Ge2SiO6 in P42/mnm
functional: HSE06
ΔE_f: -2.0 eV/atom

Cs2PdAuI5 in #123
functional: r2SCAN
bulk elastic modulus: 20 GPa

La8Ni26Br3 in #10
functional: r2SCAN
volume: 18 Å³/atom

(10-13)-oriented ScNbN2 surface in #194
functional: PBEsol
surface energy: 2.7 J/m^2

antifluorite Cu2S
functional: r2SCAN
D_calc: 6.26 g/cc
energy above the lowest-energy combination of other phases: 97 meV atom⁻¹
E_coh: 3.71 eV/atom
total DOS at the Fermi energy: 0.01 per eV per atom
measured: density = 5.6 g/cm³ (β, cubic CaF2 type); Cu2S (phase not stated): cohesive energy = 3.55 eV per atom (heats of formation)

Ru8PdPt in R3m
functional: HSE06+D3
theoretical VBM–CBM gap: 0.0 eV

β-V2N
functional: r2SCAN
Wulff shape elongation: 1.13
flatness of the crystal's equilibrium form: 1
dominant facet family's share of the equilibrium crystal shape (ECS) area: 55 %
mean specific surface energy of the Wulff polyhedron: 2.68 J/m^2
formation energy of a 5-nanometer particle: -0.870 eV/atom
sphericity of the equilibrium crystal shape: 0.93

(100)-oriented La6Zn2O6Te2Se3 surface in #44
functional: r2SCAN
surface energy: 0.9 J/m^2

SrCaYAgHg2O6 in #11
functional: HSE06
theoretical smallest direct gap: 3.06 eV

Sn12Ge11SeO48 in #10
functional: B3LYP
volume: 11 Å³/atom

Sr3AsBr3 in Pm-3m
functional: r2SCAN
theoretical VBM–CBM gap: 1.9 eV

Sr3P2O in #127
functional: r2SCAN+rVV10
bulk elastic modulus: 66 GPa

Pd3PtSb4 in #10
functional: r2SCAN
shear modulus μ: 34 GPa
Young's modulus: 93 GPa

CeUSb2 in #166
functional: r2SCAN
ΔE_f: -1.1 eV/atom

(100)-oriented Ni4(Se2O7)(SeO4)3 surface in #38
functional: r2SCAN+U+rVV10
remark: a learned potential puts a cut that couldn't be used 0.12 J/m² lower
ionization potential (semilocal DFT): 8.29 eV
semilocal EA: 5.29 eV

Al3RhO6 in Pc
functional: r2SCAN
ΔE_f: -2.7 eV/atom